We ran r2SCAN+U on BiMnO4 (I41/amd) (remark: has imaginary modes; without LO-TO splitting) and found that its highest phonon wavenumber at q = 0 (without LO–TO splitting) is 793 1/cm.

We ran r2SCAN on Sr3FeN3 (Cmcm) (remark: without LO-TO splitting) and found that its highest phonon wavenumber at q = 0 (without LO–TO splitting) is 663 1/cm.

We ran r2SCAN on Zr8C4O (P-4m2) (remark: without LO-TO splitting) and found that its highest phonon wavenumber at q = 0 (without LO–TO splitting) is 578 1/cm.

We ran r2SCAN on fresnoite (Ba2TiSi2O8) (remark: without LO-TO splitting) and found that its highest phonon wavenumber at q = 0 (without LO–TO splitting) is 1037 1/cm.

We ran r2SCAN on Na6CoS4 (P63mc) (remark: without LO-TO splitting) and found that its highest phonon wavenumber at q = 0 (without LO–TO splitting) is 306 1/cm.

We ran r2SCAN on ZrSi64 (P-43m) (remark: without LO-TO splitting) and found that its highest phonon wavenumber at q = 0 (without LO–TO splitting) is 528 1/cm.

We ran r2SCAN+rVV10 on Ag2RuO2F4 (C2/m) (remark: has imaginary modes; without LO-TO splitting) and found that its highest phonon wavenumber at q = 0 (without LO–TO splitting) is 830 1/cm.

When SrLaFeTiO6 (F-43m) is calculated with r2SCAN+U (remark: has imaginary modes; without LO-TO splitting), the highest phonon wavenumber at q = 0 (without LO–TO splitting) is 820 1/cm.

We ran r2SCAN+rVV10 on ZrSiTe4 (Cmc21) (remark: without LO-TO splitting) and found that its highest phonon wavenumber at q = 0 (without LO–TO splitting) is 348 1/cm.

When potassium gallium hydride (Pnma) is calculated with r2SCAN (remark: without LO-TO splitting), the highest phonon wavenumber at q = 0 (without LO–TO splitting) is 1900 1/cm.

We ran r2SCAN on trirutile-type lithium hexafluorotitanate (remark: without LO-TO splitting) and found that its highest phonon wavenumber at q = 0 (without LO–TO splitting) is 710 1/cm.

We ran r2SCAN+rVV10 on SrAsSe2F (P4/nmm) (remark: has imaginary modes; without LO-TO splitting) and found that its highest phonon wavenumber at q = 0 (without LO–TO splitting) is 347 1/cm.